Calculated properties

bare W(110) vs. amorphous Si$_3$N$_4$, NH$_2$ and NH densities 4.3 and 4.3 nm⁻², initial uptake of bis(ethylbenzene)molybdenum after the inhibitor 3-hexyne (100 Pa; a full layer wherever it stays), at 10 Pa precursor / transition-state theory on r2SCAN+rVV10 (no better than guessing on published processes) (remark: this method missed its lab check on sticking probabilities; first steps on ideal surfaces, not a film's selectivity; one patch of a glass that a learned potential made; the slab has a lower form; this approach missed its lab check on selectivity; uptake on Si3N4 is rough; uptake on W(110) is rough) / orders of magnitude by which uptake on W(110) is faster than on Si$_3$N$_4$ at 150 °C: 0.6 / orders of magnitude by which uptake on W(110) is faster than on Si$_3$N$_4$ at 250 °C: 0.5 / orders of magnitude by which uptake on W(110) is faster than on Si$_3$N$_4$ at 350 °C: 0.4
Ag_5 cluster adsorbed on a freestanding MoS$_2$ monolayer with a top-side S vacancy concentration of 1/16, no chemical reaction with the support / r2SCAN+rVV10 (remark: this method missed its lab check; the flat form isn't level) / energy of the heaped or upright form less the flat-lying form: -0.48 eV
InGaZnO$_4$ in the amorphous phase, O atom (bonded to 1 In, 1 Ga and 2 Zn; 3.53 Å from the defect) at interstitial H (charge +1; as a hydroxyl; nearest metals Ga at 2.5 Å, Zn at 2.6 Å, Zn at 2.7 Å, In at 2.7 Å and Zn at 3.1 Å) / r²SCAN (remark: not checked against measurements; a learned potential made the glass; without the cell's charged background, about 0.2 eV higher per unit of positive charge; with the core hole its sign may differ) / ΔE$_B$(O 1s, initial state) with respect to the pristine-film O average: 0.02 eV / ΔE$_B$(O 1s, initial state) with respect to the same site in the defect-free cell: 0.10 eV
I-covered Cu(100) (1.0 I atoms per nm² on the terrace), etch step *Cu + *I → CuI(g) (the Cu is an adatom, and takes I from the terrace), 1.01 nm^2 surface supercell / rev-vdW-DF2//r2SCAN+rVV10 (remark: not checked against measurements; a higher saddle may lie on the way) / barrier height: 0.18 eV / E$_{TS}$ − E$_{products}$(ads): 0.08 eV / overall barrier including desorption (largest rise from any state to a later one): 3.06 eV
OZn, vacant Zn site adjacent to a Si atom occupying a Zn lattice site, charge +2, spin 1, about Cs symmetry, nucleus: Si with 4 O at 1.62 to 1.68 Å, part of the defect, 4.85 Å from the atom with the most spin / HSE (remark: the isotropic part lacks core polarization) / isotropic hyperfine interaction with the ²⁹Si nucleus: 0.10 MHz / silicon-29 dipolar hyperfine coupling constant (A∥ − A$_{iso}$)/2: -0.11 MHz
cation–anion codoped Pca2₁ Hf$_{0.5}$Zr$_{0.5}$O$_2$ (Nb on 6.25% of cation sites, N on 3.12% of anion sites), at zero stress, single quasirandom Hf$_{15}$Zr$_{15}$Nb$_2$O$_{62}$N$_2$ supercell without domain walls, tensor axes: 1 long axis, 3 along P (P = 0 in fluorite) / LDA (remark: not checked against measurements) / e33 piezoelectric coefficient: -1.57 C m⁻² / e31 piezoelectric coefficient: -1.47 C m⁻² / e32 piezoelectric coefficient: -1.65 C m⁻² / e15 piezoelectric coefficient: -0.25 C m⁻² / e24 piezoelectric coefficient: 0.82 C m⁻²
bare (110) face of NiAl, N atom (bonded to O, and to 2 Ni and Al of the surface) of intact adsorbed NO, adsorbed at a surface density of 1.08 × 10¹⁴ per cm² / r2SCAN on r2SCAN+rVV10 geometries / ground-state Bader charge of N: -1.01 e / net Bader charge of the core-ionized nitrogen atom, core-hole charge included: -0.95 e / Bader electrons gained by the adsorbate upon core-hole creation (overestimates the charge transfer): 0.78
amorphous SiO$_2$ with a surface OH density of 4.1 nm⁻², band of the Si-O stretch of OH bonded to Si (mixed with the bend of OH bonded to Si; the higher in wavenumber of 2 such; one mode per cell) at the reacting site before the step O-H* + O-SiH3* → (O)2SiH2* + H2 (earlier: SiH3(NiPr2) binds at O-H and loses NiPr2 as HNiPr2), supercell cross-section 1.5 nm² / r2SCAN+rVV10 (remark: not checked against measurements; one small patch, and a learned potential made the glass) / infrared band strength per cell for out-of-plane polarisation: 160 km/mol
reaction Mo(N(CH3)2)N* → MoN* + N(CH3)2* on Mo/N-terminated β-Mo2N(001) / RPBE//rev-vdW-DF2 (remark: this method puts whole depositions too far uphill) / reaction energy with each species adsorbed separately: 0.95 eV
gaseous butyrolactone, name: γ-butyrolactone / ωB97X-D3(BJ) / shortest C–O bond length: 1.195 Å / longest C-O bond: 1.437 Å / shortest distance between two bonded carbon atoms: 1.520 Å / C-C bond length (max.): 1.530 Å / shortest C–H bond length: 1.088 Å / longest C-H bond: 1.094 Å
AlCl3 adsorbate on an InP(100)-(2×2) slab ending in P dimers that each hold one H atom, molecular adsorption, coverage 0.72 nm⁻² / RPBE-D3//r2SCAN+rVV10 (remark: not checked against measurements; counts from the monomer, though the vapour can be largely dimers) / adsorbate binding energy E$_b$ (more negative = stronger binding): -1.69 eV
Si-F cleavage by OH⁻(aq) in Si(OH)F$_2$-F, 3 additional explicit H₂O, etchant at 1 mol L⁻¹, associative reaction path / ωB97M-V/SMD//B3LYP-D4 (remark: this method missed its lab check) / gas-phase electronic contribution to the activation free energy at 25 °C: 81.1 kJ/mol / implicit-solvent correction to the activation free energy at 25 °C: -30.4 kJ/mol / ΔZPE term of the free-energy barrier ΔG‡ at 25 °C: -8.7 kJ/mol / thermal enthalpy contribution to ΔG‡ at 25 °C: -5.9 kJ/mol / entropic component of the activation free energy (−TΔS, 25 °C): 13.9 kJ/mol
gas-phase negative ion formation via e⁻ + CaBr$_2$ → CaBr + Br⁻ / B2GP-PLYP-D3(BJ)//ωB97X-D3(BJ) (remark: not checked against measurements) / thermodynamic threshold energy at 0 K: 1.01 eV
conversion of Al(iPr2AMD)I2* to AlI$_2$* and iPr2AMD* on CoAl(110) with both Al and Co in the terminating layer, iPr-amd: N,N'-diisopropylacetamidinate / r2SCAN+rVV10//rev-vdW-DF2 (remark: the same calculation in rev-vdW-DF2 missed its lab check; only an estimate, as no saddle converged; the slab's lower magnetic state isn't used; further bonds break past the saddle) / apparent activation energy relative to the gas-phase reactant: -0.15 eV
amorphous indium gallium zinc oxide with an atomic ratio of In:Ga:Zn = 4:1:1, In atom (bonded to 6 O at 2.07 to 2.55 Å), melt-quench model no. 4, without defects / HSE06 on r2SCAN geometries (remark: such values missed their lab check, which had only other elements; a learned potential made the glass) / quadrupole coupling constant C_Q of ¹¹⁵In: -197 MHz
monoclinic (P21/c) Hf0.5Zr0.5O2 with Al on 3.12% of the cation sites, Sc on 3.12% of the cation sites and compensating vacancies on 1.56% of the O sites, stress-free, one quasi-random Hf15Zr15AlScO63 cell / HSE (remark: not checked against measurements) / average ion-clamped dielectric constant ε$_∞$: 4.33
Langmuir–Hinshelwood step cyclo[C(C(CH$_3$)$_2$)CHCHC(CH$_3$)CHCH](a) + O(a) → cyclo[C(C(CH$_2$)(CH$_3$))CHCHC(CH$_3$)CHCH](a) + OH(a) over Ru(10$\bar{1}$1) / rev-vdW-DF2 (remark: not checked against measurements) / reaction energy with each species adsorbed separately: -0.05 eV
baddeleyite-type HfO$_2$, interstitial Co, spin-polarized, total moment 2 μB at charge state +1 and 1 μB at charge state 0, not the lowest-energy structure but a metastable one at charge state +1 / HISS / ΔQ (+1/0): 4.34 amu^½ Å / largest atomic displacement between the +1 and 0 charge states: 0.26 Å
dissociation of adsorbed C$_2$H$_5$ into C$_2$H$_4$* and H* on Si-terminated NiSi$_2$(111) / rev-vdW-DF2 (remark: this method missed its lab check) / forward activation barrier from the adsorbed reactant: 1.76 eV
the Ti vacancy on Si/Ti-terminated FeB-type TiSi(010), ideal cut / r2SCAN + transition-state theory with r2SCAN vibrations (remark: this method missed its lab check on pure metals' adatoms; may include the magnetism of the slab's underside; uses lower magnetic states in which it wasn't relaxed; this ideal face wouldn't be stable in equilibrium) / log10 of the defect diffusivity along [001] in cm²/s at 300 °C: -15.7 / log10 of the surface diffusion coefficient for mass transport times layer thickness, δD_s in cm³/s, at 100 °C along [001] for the stoichiometric crystal: -37.8 / log10 of the surface diffusion coefficient for mass transport times layer thickness, δD_s in cm³/s, at 300 °C along [001] for the stoichiometric crystal: -27.6 / log10 of the surface diffusion coefficient for mass transport times layer thickness, δD_s in cm³/s, at 400 °C along [001] for the stoichiometric crystal: -24.8
the gas-phase dissociation CF3CHFCF3⁺ → CF3CHF⁺ + CF3, parent molecule: 1,1,1,2,3,3,3-heptafluoropropane / ωB97M-V//ωB97X-D3(BJ) (remark: not checked against measurements) / 0 K dissociation energy: 1.30 eV
the reaction Cu(dmap)2* → Cu(CH3N(CH3)CH2C(CH3)O)(dmap)* + H* on Al-terminated θ-CuAl2(001) precovered with 1.6 dmap per nm², 1.83 nm² cell, dmap: 1-dimethylamino-2-propoxide / RPBE//rev-vdW-DF2 (remark: the layer rearranges into a higher form than its reference, and a lower one may exist; it binds differently on the clean surface) / difference in gas-referenced transition-state energy between the covered and clean surfaces (covered − clean): 1.58 eV
dissociative electron capture by gaseous AlHBr to give AlBr⁻ and atomic hydrogen / B2GP-PLYP-D3(BJ)//ωB97X-D3(BJ) (remark: not checked against measurements) / thermodynamic threshold energy at 0 K: 1.25 eV
hydroxylated (0001) face of hexagonal La$_2$O$_3$ at an areal OH density of 10.0 nm⁻², reaction SiMe3(NMe2) → SiMe3* + NMe2* (with further changes of bonds; SiMe3(NMe2) = (dimethylamino)trimethylsilane), simulation cell cross-section 1.20 nm² / rev-vdW-DF2//r2SCAN+rVV10 (remark: not checked against measurements; other bonds change too; the slab has a lower form; the surface has many forms, and lower ones may exist) / reaction energy from the separated reactants to the adsorbed products: -1.44 eV
oxygen vacancy near the a-Al$_2$O$_3$/a-InGa$_3$Zn$_2$O$_8$ interface, d = 5.0 Å from interface 2 into a-InGa$_3$Zn$_2$O$_8$, first shell 2 Ga / 2 Zn / HSE (remark: one site in one model; shallow levels aren't counted; a lower structure may be missing) / q for E$_{VBM}$ ≤ E$_F$ ≤ E$_{CBM}$ in a-InGa$_3$Zn$_2$O$_8$: 2 e
gaseous MoOCl3⁺, singlet, cation of: trichlorooxomolybdenum / ωB97X-D3(BJ) / distance between Mo and O: 1.622 Å / Mo–Cl distance (center to ligand): 2.160 Å / Cl–Mo–Cl angle: 111 deg / ∠Cl–Mo–O: 108 deg
β-Si$_3$N$_4$(0001) slab terminated by 6.0 NH$_2$ and 6.0 NH per square nanometer of surface, C atom (in C5H13O2Si; bonded to 3 H and C) of the adsorbed product of the step N-H* + Si(nPr)(OMe)3 → N-Si(nPr)(OMe)2* + MeOH, adsorbed at a surface density of 0.67 × 10¹⁴ per cm² / HSE06 ΔSCF on r2SCAN+rVV10 geometries (remark: not checked against measurements; the product may have lower forms) / core-level C 1s binding-energy shift (relative to C bonded to 3 H and C in gaseous Si(nPr)(OMe)3): -1.02 eV
gaseous ZrCp2Cl2, name: dichlorobis(cyclopentadienyl)zirconium / ωB97M-V//ωB97X-D3(BJ) / zirconium 4d content of the orbital containing the added electron in the relaxed negative ion: 64 % / carbon 2p content of the orbital containing the added electron in the relaxed negative ion: 17 % / chlorine 3p content of the orbital containing the added electron in the relaxed negative ion: 11 % / fraction of the relaxed anion's excess-electron orbital outside the occupied free-atom shells: 6 % / excess-electron orbital RMS radius (optimised anion): 1.9 Å
gaseous SnMe2(OMe)2, name: dimethoxodimethyltin / ωB97M-V//ωB97X-D3(BJ) / ΔE$_{relax}$ (cation, neutral geometry → cation geometry): -0.78 eV
S–Ar pair (neutral atoms, isolated), lowest-lying state found, measured from the free-atom dissociation limit / scalar-relativistic Hartree-Fock (remark: not checked against measurements) / interatomic potential at 0.15 Å: 10236.4 eV / interatomic potential at 0.2 Å: 5883.0 eV / interatomic potential at 0.25 Å: 3724.3 eV / interatomic potential at 0.3 Å: 2565.9 eV / interatomic potential at 0.35 Å: 1828.6 eV / interatomic potential at 0.4 Å: 1296.7 eV
CoCp(CO)2 adsorbed on bare anatase TiO2(101), adsorbed as the whole molecule, 0.86 per square nanometre / rev-vdW-DF2//r2SCAN+rVV10 (remark: not checked against measurements) / adsorbate binding energy E$_b$ (more negative = stronger binding): -0.77 eV
reaction Ti(HN(CH3)2)(NH2)(Cp)* → Ti(NH2)(Cp)* + HN(CH3)2* on N/Ti-terminated TiN(100) / optB88-vdW//rev-vdW-DF2 (remark: this method puts whole depositions too far uphill) / reaction energy with each species adsorbed separately: -0.41 eV